First-principles data

| Compound | Case | Method | Remark | CBM-referenced Gamma-valley energy of the dopant-free host [eV] | Conduction valley shift (E_Γ − E_c)_doped − (E_Γ − E_c)_undoped [eV] | Δ-valley energy at 0.81 Γ–X relative to the CBM (undoped) [eV] | (E_Δ − E_c)_doped − (E_Δ − E_c)_undoped for the conduction valley at k = 0.81 ΓX [eV] |
|---|---|---|---|---|---|---|---|
| 1.56 at.% Mn-substituted Ge (Fd-3m, impurity density 6.8×10²⁰ cm⁻³) | periodic neutral impurities, r2SCAN lattice of the undoped host, spin-orbit coupling neglected, conduction band minimum taken at the L point | DFT (r2SCAN) | not checked against measurements; its carriers are neither clearly free nor bound | -0.061 | 0.017 | 0.346 | -0.066 |